According to r²SCAN, an O atom (bonded to 1 In, 1 Ga and 2 Zn; to 1 In, 1 Ga and 1 Zn without the defect; 3.64 Å from the defect) at an O vacancy (charge 0; the missing O was bonded to 2 In, 1 Ga and 1 Zn; nearest metals Zn at 1.7 Å, In at 2.1 Å, In at 2.1 Å, Ga at 2.5 Å and In at 3.3 Å) in amorphous In-Ga-Zn oxide (In:Ga:Zn = 1:2:1) (remark: not checked against measurements; a learned potential made the glass; with the core hole its sign may differ) has an initial-state contribution to the O 1s binding energy shift from the average over O atoms in the defect-free film of -0.48 eV and an initial-state O 1s core-level binding energy shift relative to the same atom in the defect-free structure of -0.21 eV.
According to rev-vdW-DF2, the transition state for O penetration into the Si-terminated Mo3Si(110) surface (7 O adatoms per cell (10.3 per nm²), the least tightly bound one between its lowest-energy adsorbed and absorbed (up to 2.15 Å deep) states, the rest staying on the surface) has a largest atomic displacement in the host lattice caused by all the cell's oxygen atoms together of 0.72 Å and a host-lattice strain energy per cell due to all O atoms of 3.17 eV.